Simulation summary

Calculations on one impact of a neutral 35 eV Ar atom on bare Si(100)-p(2×2) surface with asymmetric dimers (normal incidence, aimed 0.1 Å from the topmost Si atom, impact parameters 0.10 Å to top-layer Si and 1.82 Å to Si lying 1.4 Å below the top, slab temperature 0 K, depth measured from the topmost host atom (negative above it)) with r2SCAN molecular dynamics (remark: one trajectory, not a mean) yield a projectile d_NN (t = 1 fs) of 3.78 angstrom, a projectile d_NN (t = 6 fs) of 3.13 angstrom, a projectile d_NN (t = 11 fs) of 2.49 angstrom, a projectile d_NN (t = 16.2 fs) of 1.87 angstrom, a projectile d_NN (t = 22 fs) of 1.44 angstrom and a projectile d_NN (t = 42 fs) of 2.81 angstrom.
With r2SCAN molecular dynamics, we obtain for one impact of a neutral 4 eV Xe atom on bare Pt(111) surface (incident axis tilted 45° from the surface normal, two top-layer Pt atoms 1.31 and 1.61 Å off axis, slab T = 0 K, depth from the top host atom (+ below, − above)) (remark: one trajectory, not a mean) a projectile d_NN (t = 1.3 fs) of 4.46 angstrom, a projectile d_NN (t = 27.2 fs) of 3.92 angstrom, a projectile d_NN (t = 53.6 fs) of 3.40 angstrom, a projectile d_NN (t = 80.1 fs) of 2.93 angstrom, a projectile d_NN (t = 107.4 fs) of 2.57 angstrom and a projectile d_NN (t = 137 fs) of 2.49 angstrom.
Calculations on one impact of a neutral 30 eV Ar atom on (0001)-oriented graphite (incidence ⊥ surface, two top-layer C atoms 0.70 and 0.72 Å off the incident axis, slab T = 0 K, depth from the top host atom (+ below, − above)) with r2SCAN molecular dynamics (remark: one trajectory, not a mean) yield a projectile d_NN (t = 71 fs) of 3.09 angstrom, a projectile d_NN (t = 96.4 fs) of 2.97 angstrom, a projectile d_NN (t = 118 fs) of 2.93 angstrom, a projectile d_NN (t = 137.3 fs) of 3.24 angstrom and a projectile d_NN (t = 156.9 fs) of 3.84 angstrom.
With r2SCAN molecular dynamics, we obtain for one impact of a neutral 15 eV He atom on bare W(100) surface (target at 0 K, bombarded at normal incidence, line of incidence 0.77 Å from W in the surface plane and 1.23 Å from W 1.5 Å beneath it, depth zero at the highest host atom, negative on the vacuum side) (remark: one trajectory, not a mean) a projectile d_NN (t = 16.9 fs) of 2.20 angstrom, a projectile d_NN (t = 22.3 fs) of 1.42 angstrom, a projectile d_NN (t = 28 fs) of 1.91 angstrom, a projectile d_NN (t = 30.5 fs) of 2.48 angstrom and a projectile d_NN (t = 35.5 fs) of 3.70 angstrom.